Computed values

compound	symmetry	system	theory	calculated direct band gap [eV]
triclinic C₈H₆BrN₃O₂	P1̄	(001)-plane biaxial strain: -1.2%	HSE06+D3(BJ)	4.033
monoclinic C₂₂H₁₂S₂	P2₁	pressure: 6 GPa	M06-SX	1.948